Simulation summary

intermetallic HfIrRh$_2$ [P4/mmm], substitutional cobalt on the rhodium site (Co$_{Rh}$), substituted fraction x = 1/16 / DFT-PBEsol (remark: doubtful) / net μ$_{spin}$ per cell: 0.418 μB / maximum spin magnetic moment on a single atom: 0.449 μB